Computed values

Task: estimate the LAK on r²SCAN geometries result for an O atom (bonded to 2 In and 2 Ga; 2.78 Å from the defect) at an O vacancy holding two H (charge 0; as two H on metals; the missing O was bonded to 2 In and 1 Ga; nearest metals Ga at 2.0 Å, In at 2.0 Å, In at 2.2 Å, Ga at 3.2 Å and Ga at 3.4 Å) in amorphous phase of In-Ga-Zn-O with 3:2:1 cation stoichiometry (remark: such values missed their lab check; a learned potential made the glass).
Answer: NQCC C_Q for ¹⁷O -1.47 MHz

Task: estimate the LAK on r²SCAN geometries result for an O atom (neighbours Zn at 1.97 Å (which has 5 O), Zn at 2.03 Å (4 O), Zn at 2.04 Å (4 O), Zn at 2.06 Å (4 O), Zn at 2.50 Å (5 O); 2.85 Å from the defect) at an O vacancy holding one H (charge -1; as H on metal; the missing O was bonded to 4 Zn; nearest metals Zn at 1.7 Å, Zn at 1.8 Å, Zn at 2.3 Å, Zn at 3.2 Å and Zn at 3.4 Å) in a-In-Zn-O (cation ratio In:Zn = 1:2) (remark: such values missed their lab check; a learned potential made the glass; it may ionize in a larger cell; metals trap two of the electrons, and in HSE06 such forms are almost never as stable as charge +1; includes a lasting rearrangement of the glass).
Answer: NQCC C_Q for ¹⁷O -2.12 MHz and quadrupole asymmetry parameter η 0.31